- non-crystalline Si3N4 with 4.3 surface NH2 and 4.3 surface NH per square nanometer, tetrakis(dimethylamido)hafnium adsorbed on a full inhibitor layer of 1,2-ethanedithiol (bound by ethanedithiol + NH2* → C2H5S2* + NH3; 3.4 per nm²), less one molecule per cell,, 1.16 nm² cell: r2SCAN+rVV10 (remark: one patch of a glass that a learned potential made; the reference layer relaxed to a lower form; the slab has a lower form) closest Hf···S contact, Hf of the molecule to S of an inhibitor 3.00 Å, vertical distance of the precursor's Hf above the undisturbed layer's highest heavy atom 1.3 Å, Bader charge of the adsorbate -0.01 e